DFT results

In experiments on NiSi (Pnma), the formation enthalpy is -21.41 kcal/mol (298 K). r2SCAN+rVV10 gives MnP-type nickel monosilicide (remark: doubtful: it includes the strain energy of another functional's geometry) a formation enthalpy of -0.49 eV/atom.
optB88-vdW predicts that the (11-20) surface plane of Sc2SnN (scandium tin nitride) (P63/mmc, #194) (d_slab = 8.2 Å) has a vacuum work function of 3.48 eV.
MS-PBEl predicts that the (11-20) surface of Ag2GaAl4 (R-3m) (7.5 Å film) has a vacuum work function of 4.19 eV.
PET-OMAD-S (machine-learned potential) predicts that CsRbLi2Br4 (cesium rubidium lithium bromide) (Imm2, #44) has a volume of 31.8 Å³ per atom.
DFT (r2SCAN) gives the (100) surface plane of YFeGe (yttrium iron germanide) (I4/mmm, #139) (d_slab = 4.0 Å) a D(E) averaged from about 0.2 eV below to about 0.2 eV above EF of 0.826 states/eV per atom, a near-EF spin polarization of -5.09 % and a maximum site-projected spin moment of 2.642 μ_B.
DFT (r2SCAN) predicts that InScAl2O6 (indium scandium aluminum oxide) (Cm, #8) (remark: doubtful: the cell and its end members may not have kept one structure) has a formation energy referenced to the Cm phases of InSc3O6 and InAl3O6 of 15.12 meV/atom.
DFT (r2SCAN) predicts that the (110) surface plane of Nb-Ir-Pd compound Nb5Ir4Pd (P4/mmm, #123) (d_slab = 8.0 Å) has a surface energy of 2.67 J m⁻².
PBEsol+DMFT predicts that Cd on the Ga site (Cd_Ga) in NiGaAlO4 (nickel gallium aluminum oxide) (Imma, #74) (sublattice concentration 1/4) (remark: not the ground state) has a largest local d moment surviving at long times in the paramagnet of 1.835 μ_B and a largest unscreened (instantaneous) d-shell local moment of 1.879 μ_B.